| crystal | space group | theory | ΔHf [eV/atom] |
|---|---|---|---|
| intermetallic Hf2Fe2Al | Cmmm | DFT-r2SCAN | -0.2 |
| BaFeRuAs2 (barium iron ruthenium arsenide) | I-4m2 | DFT-r2SCAN | -0.7 |
| Ag2RhF6 (silver rhodium fluoride) | P21/c | DFT-r2SCAN | -1.5 |
| AgTeOF3 | P42/n | DFT-r2SCAN | -1.6 |
| CsLi2CeBr6 (cesium lithium cerium bromide) | R-3 | r2SCAN+U | -2.0 |
| Rb2TlScF6 (rubidium thallium scandium fluoride) | R-3 | DFT-r2SCAN | -3.3 |
| intermetallic ScZr12Zn3 | P4/mmm | DFT-r2SCAN | -0.1 |
| intermetallic Ca4SnBi2 | C2/m | r2SCAN+rVV10 | -0.9 |
| Ta2Pt3Se8 | Pbam | DFT-r2SCAN | -0.7 |
| intermetallic La5Ni | Cm | DFT-r2SCAN | -0.1 |
| LaIr4Ge2 (lanthanum iridium germanide) | P42/mnm | DFT-r2SCAN | -0.6 |
| Y2Si (yttrium silicide) | Pnma | DFT-r2SCAN | -0.6 |
| Ca2OBrF | C2/m | DFT-r2SCAN | -3.2 |
| LiTlThSe3 (lithium thallium thorium selenide) | Cmcm | r2SCAN+rVV10 | -1.5 |
| intermetallic Y2PtIn8 | P4/mmm | DFT-r2SCAN | -0.5 |
| intermetallic ThPtPb | F-43m | DFT-r2SCAN | -1.0 |
| MnNbPdSe4 | Cm | DFT-r2SCAN | -0.7 |
| NaTl2TiI6 (sodium thallium titanium iodide) | P1 | r2SCAN+U+rVV10 | -0.9 |
| Sr3IrN3 (strontium iridium nitride) | P63/m | DFT-r2SCAN | -0.7 |
| intermetallic Sc6Ir7Ga16 | Fm-3m | DFT-r2SCAN | -0.7 |
| DyCrO4 (dysprosium chromate) | I4122 | r2SCAN+U | -2.8 |
| Nb4GeC2Sb | P-6m2 | DFT-r2SCAN | -0.5 |
| intermetallic VAgAu6 | P4/mmm | DFT-r2SCAN | 0.0 |
| Cs3KMn2Br8 | P-3m1 | r2SCAN+U+rVV10 | -1.7 |